Computed values

## SrBa2S3 (P-3m1)
rev-vdW-DF2 results
lowest optical phonon at the zone centre (negative if imaginary): 68.55 cm⁻¹

## Au4Zn3Ca (P4/mmm)
HSE06 results
lowest optical phonon at the zone centre (negative if imaginary): -25.96 cm⁻¹

## Ni5Co (P-62m), lattice parameters set to CoPd5 values
PBEsol results
lowest optical phonon at the zone centre (negative if imaginary): 69.81 cm⁻¹

## fluorite-type PtAl2 (Fm-3m), -3.6% uniaxial strain along [001]
r2SCAN results
lowest optical phonon at the zone centre (negative if imaginary): 240.1 cm⁻¹

## MgCaTe2 (R-3m)
PBEsol results
lowest optical phonon at the zone centre (negative if imaginary): 81.66 cm⁻¹
mean electronic relative permittivity: 7.672
mean lattice thermal conductivity at 300 K: 3.917 W/(m K)
lattice thermal conductivity across the c axis at 300 K: 3.686 W/(m K)
lattice thermal conductivity along the c axis at 300 K: 4.380 W/(m K)
mean lattice thermal conductivity at 300 K with a single isotope of each element: 3.998 W/(m K)

## CGe2Si5 (P3m1)
r2SCAN results
lowest optical phonon at the zone centre (negative if imaginary): 78.03 cm⁻¹

## SnNaAs (P63mc)
rev-vdW-DF2 results
lowest optical phonon at the zone centre (negative if imaginary): 35.01 cm⁻¹

## InAg4Sn (C2/m)
r2SCAN results
lowest optical phonon at the zone centre (negative if imaginary): 50.03 cm⁻¹

## Pt2RhSc (P4/mmm), -2% [100] uniaxial strain
HSE06 results
lowest optical phonon at the zone centre (negative if imaginary): 120.8 cm⁻¹

## MgY2Co2 (Immm), at 1.5 GPa
PBEsol results
lowest optical phonon at the zone centre (negative if imaginary): 127.2 cm⁻¹

## AlNiGe (F-43m), 8 GPa
HSE06 results
lowest optical phonon at the zone centre (negative if imaginary): 235.9 cm⁻¹

## Ba2CdGa2O6 (C2/m)
r2SCAN results
lowest optical phonon at the zone centre (negative if imaginary): -47.08 cm⁻¹
mean electronic relative permittivity: 3.926
long-wavelength refractive index (mean over directions): 1.981

## Ga5ZnNb2 (Cmmm)
PBEsol results
lowest optical phonon at the zone centre (negative if imaginary): 75.88 cm⁻¹

## SnPb2SSe2 (P-3m1)
r2SCAN results
lowest optical phonon at the zone centre (negative if imaginary): -25.74 cm⁻¹

## ordered Hg0.75Zn0.25Se0.25Te0.75 (Pmm2), +1.6% equibiaxial strain in (001)
GAM results
lowest optical phonon at the zone centre (negative if imaginary): 20.72 cm⁻¹

## hexagonal FeInO3 (P63/mmc)
HSE12s results
remark: not the ground state
lowest optical phonon at the zone centre (negative if imaginary): 83.64 cm⁻¹